Computed values

crystal  system  method  remark  result
Mg-doped InSb (F-43m, 4.5×10²⁰ cm⁻³, 3.12% of In sites substituted)  periodically arranged neutral impurities, cell dimensions from r2SCAN+rVV10 for the undoped crystal, no spin-orbit interaction  TASK on r2SCAN geometries  not checked against measurements  ratio of free-hole concentration to dopant concentration 1
reactant complex of the gas-phase oxidative addition Rh(C2H4)(acac) + PH3 → RhH(C2H4)(acac)(PH2)  singlet; acac: acetylacetonate  r2SCAN-D4//ωB97X-D3(BJ)  not checked against measurements  ΔH(298 K) relative to separated reactants -192.9 kJ/mol